First-principles data

Crystal, Symmetry, Method, Mean formation energy of a set of vacancies [eV]
B82-Zr2Al, P63/mmc, r2SCAN, 2.14